Q: What does DFT-HSE06 give for cubic CuCl(110) deposited on tetragonal Ga₂AsP(100) [zincblende (110)] (remark: this method missed its lab check)?
A: The valence offset (film less substrate) is -0.28 eV and the conduction offset (film less substrate) is 0.31 eV.

Task: estimate the DFT-r2SCAN result for Be in the Ru matrix.
Answer: slope of the stacking-fault energy -30.327 mJ/m² per at.%, stacking-fault energy of the pure metal 702.062 mJ/m² and volume added per dissolved atom -2.924 Å³

Q: What does DFT-r2SCAN give for ZrRu2 on AlN(000-1)?
A: The interface energy is 1.92 J/m².

Task: estimate the r2SCAN+rVV10 with HSE06 band edges result for cubic TaN(100)/tetragonal AlInAs₂(100) [zincblende (110)] (remark: this method failed a lab check: a barrier's change between two metals on one substrate).
Answer: electron barrier 1.02 eV and hole barrier 0.38 eV